Computed values

| compound | system | method | remark | N 1s BE shift referenced to the nitrogen-on-oxygen defect with charge -1 [eV] | initial-state component of the N 1s XPS chemical shift, referenced to nitrogen substituting for oxygen in the -1 charge state [eV] | final-state contribution to the N 1s core-level shift relative to N on the O site in charge state -1 [eV] |
|---|---|---|---|---|---|---|
| α-quartz SiO2 | F(i)-N(O) associate, charge 0, atom: N with 1 F at 1.45 Å and 2 Si at 1.71 Å, part of the defect | r²SCAN ΔSCF | such values missed their lab check | 5.63 | 5.24 | 0.39 |